| Crystal | Symmetry | Method | Result |
|---|---|---|---|
| BeAl2SiN4 | I-42m | HSE | theoretical Eg (direct) 4.69 eV |
| rhombohedral Sr7ZrSi6O21 | R-3 | HSE | theoretical Eg (direct) 6.21 eV |
| tetragonal Al2SiSe | I-42d | r2SCANh | theoretical Eg (direct) 2.10 eV; theoretical band gap including spin-orbit coupling 1.88 eV; ρ_calc 2.87 g/cm3; decomposition energy (negative if stable) 68 meV/atom |
| orthorhombic SnGeO4 | Cmmm | HSE | theoretical Eg (direct) 3.01 eV; theoretical band gap including spin-orbit coupling 3.01 eV |
| vacancy-ordered double perovskite Rb2SnBr6 | - | HSE | theoretical Eg (direct) 2.35 eV; theoretical band gap including spin-orbit coupling 2.24 eV |
| tetragonal In2TeSe2 | I41md | HSE | theoretical Eg (direct) 2.20 eV |
| orthorhombic indium aluminum oxide InAlO2 | Pna21 | HSE | theoretical Eg (direct) 2.15 eV; theoretical band gap including spin-orbit coupling 1.53 eV |
| Mg4HgS5 | R3m | HSE | theoretical Eg (direct) 2.28 eV; theoretical band gap including spin-orbit coupling 2.27 eV; ρ_calc 3.26 g/cm3; decomposition energy (negative if stable) 23 meV/atom |
| stannite-type Cu2ZnSnS4 | - | HSE | theoretical Eg (direct) 1.19 eV |
| rhombohedral AlSiTe | R-3m | HSE | theoretical Eg (direct) 2.17 eV; ρ_calc 3.52 g/cm3; decomposition energy (negative if stable) 7 meV/atom |
| kesterite-type Ag2ZnGeSe4 | - | HSE | theoretical Eg (direct) 1.28 eV; theoretical band gap including spin-orbit coupling 1.23 eV |
| Bi3InS6 | R3m | HSE | theoretical Eg (direct) 1.46 eV; theoretical band gap including spin-orbit coupling 0.82 eV |